DFT results

At the PBEsol level, GaCuC4N4 in No. 215 (uniaxial ε_[111] = +1.5%, ε⊥ = 0) (remark: without LO-TO splitting) shows a highest Γ-point phonon frequency of 2226 cm^-1.
According to HSE06, CuYNa2I5Br in No. 1 has an E_form of -1.4 eV/atom.
At the r2SCAN+D3(BJ) level, bromine monochloride in No. 63 (-1% biaxial strain parallel to (100)) (remark: doubtful: it relaxed to a cell whose proportions differ from the given one's by over 8%) shows a total energy per atom referenced to zero strain of 0.648 meV/atom and an average in-plane normal stress (+ tensile, − compressive) of -0.365 GPa.
At the SCAN+rVV10 level, MgTi2LaC in No. 123 shows an E_form of 0.0 eV/atom.
According to PET-OMat-S+D3(BJ) (machine-learned potential), TaLiNa2S4 in No. 111 (uniaxially strained by -2% along [100]) has a frequency of the lowest Γ-point optical mode (negative values denote imaginary frequencies) of 12.12 cm^-1.
According to optB86b-vdW, KCsP2O4 in No. 5 (remark: doubtful: it includes the strain energy of another functional's geometry) has an E_form of -1.8 eV/atom.
According to HSE12s, Y2HfInN in P4/mmm has a computed band gap Eg of 0.0 eV.
At the SevenNet-l3i5 (machine-learned potential) level, CoIrRuNb in No. 47 (remark: without LO-TO splitting) shows a highest Γ-point phonon frequency of 212 cm^-1.
According to r²SCAN, AlInSb2 in No. 156 (-2.25% biaxial strain parallel to (0001)) has a V/N of 31 Å^3/atom.
According to PBEsol, BaSn2O3 in Imma (remark: doubtful) has a mean high-frequency relative permittivity of 6.459 and a n∞ (orientational average) of 2.541.
According to LDA, La4Se3SAt4 in No. 8 (remark: doubtful: it includes the strain energy of another functional's geometry) has an E_form of -1.8 eV/atom.
At the r2SCAN+D3(BJ) level, PdV2SrS8 in No. 147 shows an E_form of -0.9 eV/atom.
At the PET-OMAD-S (machine-learned potential) level, CuRhHf2 in No. 123 shows an incompressibility of 145 GPa.
According to PBEsol, thortveitite (scandium disilicate) (at a pressure of 3 GPa) has a computed minimum direct band gap of 4.653 eV.
At the r²SCAN level, Sn3Ge8Pb in No. 156 (-2.25% biaxial strain parallel to (11-20)) (remark: without LO-TO splitting) shows a highest Γ-point phonon frequency of 272 cm^-1.
At the r2SCAN+D3(BJ) level, SnIn2Te in No. 122 shows a V/N of 36 Å^3/atom.
At the optB86b-vdW level, Cu2Sr in No. 227 shows a V/N of 19 Å^3/atom.
According to PET-OMAD-S (machine-learned potential), Zn3HgTeS3 in No. 8 has an E_form of -0.5 eV/atom.
At the r²SCAN level, CdNaKTe2 in No. 119 shows a mean high-frequency relative permittivity of 5.461 and a n∞ (orientational average) of 2.337.
At the HSE06 level, MgScAlO4 in Imma (remark: doubtful: it includes the strain energy of another functional's geometry) shows a MgAl2O4–MgSc2O4 mixing energy (Fd-3m endmembers as reference) of 53.88 meV/atom.
At the HISS level, ZrAuCu4 in F-43m (+1.6% biaxial strain in the (111) plane) shows a frequency of the lowest Γ-point optical mode (negative values denote imaginary frequencies) of 97.14 cm^-1.
At the mBEEF level, MoV in No. 35 (in the NbMo lattice) shows a near-Fermi-level density of states (DOS, window half-width ≈ 0.2 eV) of 1.118 states/eV per atom.
At the HSE06 level, HgLi2Se in No. 225 shows a computed band gap Eg of 0.2 eV.
At the r2SCAN+D3(BJ)-ATM level, LaGaOSeS in P21/m shows a mean high-frequency relative permittivity of 6.779 and a n∞ (orientational average) of 2.604.
According to BLYP+SOC, CuFr4Br3 in No. 65 has a V/N of 58 Å^3/atom.
According to MACE-MPA-0 (machine-learned potential), CuMgBa2 in No. 160 has an elastic modulus C44 of 5.41 GPa, a Hill-averaged Poisson ratio of 0.262, a longitudinal wave velocity of the polycrystalline aggregate of 2.196 km s⁻¹, a transverse acoustic velocity vT in polycrystalline form of 1.248 km s⁻¹ and a Debye characteristic temperature from elastic data of 119.1 K.
At the HSE06 level, Al3NiCu2 in No. 123 (remark: without LO-TO splitting) shows a highest Γ-point phonon frequency of 366 cm^-1.
At the r2SCAN+D3(BJ) level, Si2STeSe2 in No. 8 shows a mean separation ⟨d⟩ between selenium and its 2 closest neighbors of 2.284 Å and a mean separation ⟨d⟩ between tellurium and its 2 closest neighbors of 2.494 Å.
According to r²SCAN, Lu2TaNbSe8 in C2 has a mean separation ⟨d⟩ between niobium and its 6 closest neighbors of 2.601 Å and a mean separation ⟨d⟩ between tantalum and its 6 closest neighbors of 2.586 Å.
At the HSE06 level, B2Al2PSb2As in No. 5 (remark: without LO-TO splitting) shows a highest Γ-point phonon frequency of 619 cm^-1.
According to PBEsol, CuAu-ordered AlGaAs2 in No. 115 (at a pressure of 2 GPa) has a volumetric strain of -2.615 %.
At the r2SCAN+D3(BJ) level, Li5NaBr2I4 in No. 65 shows a directionally averaged hole effective mass (harmonic mean) of 0.960 mₑ.